DFT results

crystal  space group  system  method  remark  γ (relative to bulk and molecular H2) [J/m2]
(11-20) ordered Sn0.25Ge0.75 surface  R3m  film thickness: 8.4 Å, termination: H  GGA-PBEsol  -  0.356
(010) Sn2SiGe3 surface  Cm  film thickness: 6.3 Å, termination: H  GGA-PBE  doubtful: it includes the strain energy of another functional's geometry  0.343
(010) ordered Ge0.125Si0.875 surface  Cmm2  film thickness: 14.2 Å, termination: H  GGA-PBEsol  doubtful: it includes the strain energy of another functional's geometry  0.430
(10-10) wurtzite Si0.5Ge0.5 surface  P63mc  film thickness: 16.9 Å, termination: H  GGA-PBE  doubtful: it includes the strain energy of another functional's geometry  0.229
(110) BC8 germanium surface  -  film thickness: 4.9 Å, termination: H  GGA-PBE  doubtful: it includes the strain energy of another functional's geometry  0.392
(110) diamond cubic silicon surface  -  film thickness: 9.6 Å, termination: H  GGA-PBE  -  0.141
(10-10) 4H-silicon carbide surface  -  film thickness: 10.7 Å, termination: H  GGA-PBEsol  doubtful: it includes the strain energy of another functional's geometry  -0.012
(100) SnSi2Ge3 surface  I-4m2  film thickness: 4.1 Å, termination: H  LDA  doubtful: it includes the strain energy of another functional's geometry  0.108
(10-10) ordered Sn0.5Ge0.5 surface  P63mc  film thickness: 7.4 Å, termination: H  PET-OMat-S (machine-learned potential)  -  0.303
(010) ordered Si0.75Ge0.25 surface  Cc  film thickness: 6.7 Å, termination: H  GGA-PBE  -  0.110
(11-20) ordered Sn0.25Si0.25Ge0.5 surface  R3m  film thickness: 6.3 Å, termination: H  GGA-PBE  -  0.247
cubic diamond (carbon)  -  (111)-oriented surface, film thickness: 8.2 Å, termination: H  GGA-PBEsol  -  -0.945
(11-20) ordered Sn0.5Ge0.25Si0.25 surface  R3m  film thickness: 4.3 Å, termination: H  RPBE  -  0.213
(100) ordered Ge0.75Si0.25 surface  P-4m2  film thickness: 13.9 Å, termination: H  LDA  doubtful: it includes the strain energy of another functional's geometry  0.150
(11-20) ordered Si0.5Ge0.25Sn0.25 surface  R3m  film thickness: 4.1 Å, termination: H  MACE-MPA-0 (machine-learned potential)  -  0.107